Calculated properties

crystal & space group & case & method & remark & result \\
\hline
hexagonal La1 Rh1 Sn1 & P$\bar{6}$2m & relaxed using the r2SCAN functional & HSE06 & - & G/A (ballistic) across (0001) 0.411 ×10¹⁵ S/m²; G/A (ballistic) across (10$\bar{1}$0) 0.356 ×10¹⁵ S/m²; G/A (ballistic) across (11$\bar{2}$0) 0.358 ×10¹⁵ S/m²; G/A (ballistic) across (10$\bar{1}$1) 0.388 ×10¹⁵ S/m² \\
orthorhombic Al1 Zr1 & Cmcm & off-center Cl on the Al site & r2SCAN & - & relaxation volume V$_{rel}$ calculated with a supercell of 192 lattice sites 2.0 Å³; nearest defect atom–Zr distance 2.44 Å; off-centre displacement of the Cl defect atom from its site 0.83 Å \\
unsupported (101) nanosheet comprising 8 cationic layers of orthorhombic Pca21-ZrO$_{2}$ & - & polar c axis, 1 NH substituting for O per face in a 37 Å² surface cell & r2SCAN+rVV10 & not checked against measurements; it may have no barrier to the lower form; only metastable & avg. NH–cation bond length (CN 3, positive polar face) 2.27 Å; mean Bader charge on NH bonded to 3 cations at the positive polar face -1.20 e; average metal–oxygen bond distance for O bonded to 2 cations at the positively poled surface 2.01 Å; mean Bader partial charge on oxygen atoms bridging 2 cations at the face toward which the polarization points -1.26 e; average metal–oxygen bond distance for O bonded to 3 cations at the positively poled surface 2.13 Å; mean Bader partial charge on oxygen atoms bridging 3 cations at the face toward which the polarization points -1.33 e \\
gas-phase reaction HCl + cyclo[OSiH2OSiH2] → HOSiH2OSiH2Cl & - & second reactant: a molecular model of a siloxane ring of two Si; surface modeled: silica & r2SCAN-D4//ωB97X-D3(BJ) & not checked against measurements & reaction enthalpy ΔH$_{r}$ (298 K) -122.3 kJ/mol \\
cubic diamond (C) & - & vacancy-N pair (V$_{C}$–N$_{C}$), charge-state-specific ground-state geometry & r2SCAN & - & relaxation volume in charge state 0 0.1 Å³; lowest (most negative or least positive) strain derivative of the formation energy among defect orientations, (001) biaxial tension, q = 0 -51 meV/%; maximum dE_f/dε over defect orientations for biaxial tensile strain in the (001) plane, charge state 0 14 meV/%; strain derivative of the defect formation energy for uniaxial stress along [110] (tensile strain positive), charge state 0, minimum over defect orientations -45 meV/%; rate of change of the formation energy with uniaxial-stress tensile strain along [110], q = 0, highest value over orientations 56 meV/% \\
removal of one iodine atom from an isolated GaFI molecule to leave GaF & - & - & B2GP-PLYP-D3(BJ)//ωB97X-D3(BJ) & not checked against measurements & BDE at 0 K 0.80 eV \\
the gas-phase reaction Ta(NEtMe)5 → Ta(NHMe)(NEtMe)4 + C2H4 & - & - & ωB97M(2)//PBE0-D3(BJ) & not checked against measurements & ΔrH(298 K) 75.8 kJ/mol \\
substitutional defect (NO)_Se in an unsupported 2H-MoSe$_{2}$ monolayer & - & - & HSE06 & the same atoms are lower as another defect; such sites, shapes and spins missed their lab check & μ$_{spin}$, net, at charge +1 0.0 Bohr magnetons; μ$_{spin}$, net, at charge 0 1 Bohr magnetons; μ$_{spin}$, net, at charge -1 0.0 Bohr magnetons \\
solution-phase equilibrium [Ce(SO$_{4}$)$_{2}$(H$_{2}$O)$_{6}$]⁻ ⇄ [Ce(SO$_{4}$)$_{2}$(OH)(H$_{2}$O)$_{5}$]²⁻ + H⁺ (solvent: water) & - & ligand, in any protonation state: sulfate & r2SCAN-D4/SMD//B3LYP-D4 with no outer waters and a literature proton hydration energy & the same calculation in ωB97M-V/SMD missed its lab check; the method's mean absolute error on like measurements is 4.0 log units; Ce's f orbital was held fixed, which can move it by several kJ/mol & pK_a at 25 °C 14.2 \\
reaction Rh(C2H4)2(Cp)* → Rh(cyclo[CCHCHCHCH])(C2H4)2* + H* on Al/Rh-terminated RhAl(110) & - & - & optB88-vdW//rev-vdW-DF2 & this method puts whole depositions too far uphill & ΔE of reaction with adsorbates at infinite separation -0.92 eV \\
H$_{2}$O on the (321) surface of molybdenum & - & - & r2SCAN+rVV10//rev-vdW-DF2 & the same calculation in rev-vdW-DF2 missed its lab check on binding energies & harmonic-oscillator adsorption free energy at 10 Pa, 200 °C 0.11 eV; harmonic-oscillator adsorption free energy at 10 Pa, 300 °C 0.32 eV; harmonic-oscillator adsorption free energy at 10 Pa, 400 °C 0.54 eV \\
amorphous Ta$_{2}$O$_{5}$ with 4.7 OH per nm², carrying the product of O-H* + MoO$_{2}$Cl$_{2}$ → O-MoO$_{2}$Cl* + HCl & - & reaction MoO2Cl* + H2 → MoHOCl(OH)*, supercell area of 1.27 nm² & HSE06-D3(BJ)//r2SCAN+rVV10 & not checked against measurements; one patch of a glass that a learned potential made; the adsorbed and transition states count from slightly different forms of the surface; the precursor's own reaction is doubtful; the reference surface relaxed to a lower form; the slab has a lower form & energy barrier with respect to the adsorbed state 1.57 eV \\
Si dangling-bond centre with three Si neighbours near the interface of SiO$_{2}$ and Si$_{0.75}$Ge$_{0.25}$(001) strained to Si & - & 0.8 Å into the Si0.75Ge0.25 from interface 2, total charge -1, reaction: Si-H + H in a bond of the channel → bare Si + H2 & HSE06 & one path at one site in one model; the bonds that change differ from those named; the products have a lower arrangement; this method missed its lab check & energy of the final state relative to the neutral dangling bond alone, H2 in the gas and an electron at the conduction edge of Si0.75Ge0.25 0.49 eV \\
gas-phase reaction Sb(OH)2 → Sb(OH) + OH & - & - & r2SCAN-D4//PBE0-D3(BJ) & not checked against measurements & bond-breaking enthalpy at 298 K 327.6 kJ/mol \\
Al- and F-doped o-ZrO$_{2}$ (Pca2₁), Al on 6.25% of cation sites and F on 3.12% of anion sites & - & zero stress, one Zr$_{30}$Al$_{2}$O$_{62}$F$_{2}$ special quasirandom structure (SQS) & r2SCAN+rVV10 & not checked against measurements & ⟨ε$_{∞}$⟩ 4.88 \\
dissociative attachment of a free electron to an isolated GaO molecule producing Ga and O⁻ & - & - & r2SCAN-D4//ωB97X-D3(BJ) & not checked against measurements & minimum energy thermochemically required for the reaction at 0 K 2.87 eV \\
gaseous FeF2(CO) & - & name: carbonyldifluoroiron & ωB97M-V//ωB97X-D3(BJ) & - & cation energy change on optimisation from the neutral molecule's geometry -0.28 eV \\
dissociation CuO(Me-amd)* → CuO* + Me-amd* on the Cu(111) surface & - & Me-amd: N,N'-dimethylacetamidinate & optB88-vdW//rev-vdW-DF2 & this method puts whole depositions too far uphill & ΔE of reaction with adsorbates at infinite separation 0.76 eV \\
amorphous InGaZnO$_{4}$ & - & O atom (bonded to 3 Ga; 2.84 Å from the defect) at an O vacancy holding one H (charge -1; as H on metal; the missing O was bonded to 2 Ga and 1 Zn; nearest metals Ga at 1.9 Å, Zn at 2.5 Å, Ga at 2.9 Å, Ga at 3.1 Å and In at 3.6 Å) & HSE06 on r2SCAN geometries & such values missed their lab check; a learned potential made the glass; metals trap two of the electrons, and in HSE06 such forms are almost never as stable as charge +1; includes a lasting rearrangement of the glass & ¹⁷O C_Q 4.80 MHz \\
reaction MoCl5* + SiH3* → MoCl4* + SiH3Cl* on Si-terminated hexagonal MoSi2(10-11) & - & - & rev-vdW-DF2 & this method missed its lab check; the surface itself rearranges; close to its periodic image, so may depend on the cell's size; only an estimate, as no saddle converged & activation barrier with respect to the separately adsorbed reactants 1.21 eV \\
LaF$_{3}$(0001) surface & - & reaction La* + F* + Al(CH3)3(g) → La(CH3)* + AlF(CH3)2(g) at a top La atom (originally bonded to 9 F), cell area 1.33 nm² & r2SCAN+rVV10 & not checked against measurements & ΔE of ligand uptake 0.87 eV \\
the gas-phase reaction MoF5(OEt) → MoF5 + OEt & - & - & CCSD(T)//PBE0-D3(BJ) & not checked against measurements & bond-breaking enthalpy at 298 K 275.9 kJ/mol \\
α-cristobalite SiO$_{2}$(101) with 4.9 F atoms per nm² & - & reaction Si* + F* + HI(g) → SiI* + HF(g) at a top Si atom (originally bonded to 3 O and 1 F), cell area 1.63 nm² & ωB97M-V//r2SCAN+rVV10 & not checked against measurements & ΔE of ligand uptake 0.71 eV \\
gaseous GeH3(NEt2) & - & name: (diethylamino)germane & binary-encounter-Bethe (BEB) theory on Hartree-Fock orbitals with an ωB97M-V threshold & not checked against measurements & electron-impact ionisation rate coefficient for Maxwellian electrons at kT = 2 eV 5.1e-16 m³/s; electron-impact ionisation rate coefficient for Maxwellian electrons at kT = 3 eV 3.6e-15 m³/s; electron-impact ionisation rate coefficient for Maxwellian electrons at kT = 5 eV 2.2e-14 m³/s; electron-impact ionisation rate coefficient for Maxwellian electrons at kT = 10 eV 1.2e-13 m³/s \\
low-temperature covellite (CuS) & - & r2SCAN-relaxed structure, a < b < c & HSE06 + Boltzmann transport with a constant mean free path & the same calculation in r2SCAN missed its lab check; so anisotropic that a polycrystal's value can lie far from the mean & 1/(e·abs(mean R$_{H}$)) at 295 K 1.31 ×10²² cm⁻³; Hall mobility at 295 K divided by the mean free path in nm 2.17 cm²/(V s) \\
single Sr atom on freestanding monolayer h-BN with a divacancy & - & as adsorbed & r2SCAN+rVV10 & this method missed its lab check & vertical distance from the sheet midplane 1.81 Å \\
(Zn, Ti)-codoped GaN in the rocksalt structure (4.17% and 4.17% of cation sites, respectively) & - & zero stress, one Ga$_{44}$Zn$_{2}$Ti$_{2}$N$_{48}$ special quasirandom structure (SQS) & PBEsol & the same calculation in r2SCAN+rVV10 missed its lab check & ΔE relative to wurtzite 783.4 meV per formula unit \\
amorphous In-Ga-O with In:Ga = 1:1 & - & Ga atom (bonded to 4 O at 1.82 to 1.87 Å) (the 3rd highest in coupling of 3 such), undefected host, quenched structure no. 4 & r2SCAN with semicore states & such values missed their lab check; a learned potential made the glass & ⁷¹Ga NMR quadrupolar coupling parameter C_Q 16.1 MHz \\
gas-phase dissociation Mg(NH2)(NEt2) → Mg(NH2) + NEt2 & - & - & ωB97M-V//ωB97X-D3(BJ) & not checked against measurements & BDE at 0 K 3.10 eV \\
amorphous In-Zn-O with In:Zn = 1:1 & - & In atom (bonded to 4 O at 2.02 to 2.16 Å), undefected host, quenched structure no. 2 & HSE06 on r2SCAN geometries & such values missed their lab check, which had only other elements; a learned potential made the glass & indium-115 quadrupolar coupling C_Q 301 MHz \\
hydroxylated α-Al2O3(0001), with 15.3 bridging OH per nm² & - & ordered monolayer of the aminosilane C14H16F17NSi (O-H* + R-SiMe2(NMe2) → O-SiMe2R* + HNMe2, R = 1H,1H,2H,2H-perfluorodecyl) & BEEF-vdW on rev-vdW-DF2 geometries & this kind of calculation missed its lab check & grafting density giving the lowest per-molecule energy (of 2.04, 2.56 and 3.41) 2.04 molecules/nm² \\
a regular O atom near the interface of amorphous HfO2 on amorphous InGaZn4O7 & - & 3.1 Å into the amorphous HfO2 from interface 2, total charge +1, reaction: O-H → H on another O, sought towards the channel's middle & HSE06 & one path at one site in one model; the products have a lower arrangement; not checked against measurements & reverse energy barrier 0.26 eV; reaction energy 0.16 eV \\